When a neutral platinum vacancy (V_Pt) (12-fold site) in tetragonal ScPt5P [P4/mmm, No. 123] (28-atom cell, from the pure elements) is calculated with r²SCAN, the defect formation energy is 1.63 eV.
We ran GAM on a neutral rhodium vacancy (V_Rh) in rhombohedral Hf2Ti3Rh [R-3m, No. 166] (24-atom cell, from the pure elements) (remark: doubtful: it includes the strain energy of another functional's geometry) and found that its defect formation energy is 3.12 eV.
We ran PET-OMAD-S (machine-learned potential) on a neutral zinc antisite on the platinum site (Zn_Pt) (site 1 of 3) in tetragonal Sr2Pt4Zn3Al [P-4m2, No. 115] (40-atom cell, from the pure elements) and found that its defect formation energy is 1.14 eV.
When a neutral Cu-on-Sc antisite in ScNi4Cu [F-43m] (24-atom cell, from the pure elements) is calculated with optB88-vdW (remark: doubtful: it includes the strain energy of another functional's geometry), the defect formation energy is 3.05 eV.
When a neutral Y vacancy in LaYGaAl [F-43m] (32-atom cell, from the pure elements) is calculated with r²SCAN (remark: doubtful), the defect formation energy is 2.37 eV.
When a neutral O vacancy (3-fold site) in SrSiV2O8 [P-3] (36-atom cell, from the pure elements) is calculated with vdW-DF-C09 (remark: doubtful: it includes the strain energy of another functional's geometry), the defect formation energy is 5.49 eV.
When a neutral silicon vacancy (V_Si) in orthorhombic Ca5InSi2 [Fmmm, No. 69] (32-atom cell, from the pure elements) is calculated with PET-OMAD-S (machine-learned potential), the defect formation energy is 1.43 eV.
We ran DFT-LDA on a neutral silver vacancy (V_Ag) in tetragonal AgCuPS4 [I-4, No. 82] (35-atom cell, from the pure elements) (remark: doubtful: it includes the strain energy of another functional's geometry) and found that its defect formation energy is 1.25 eV.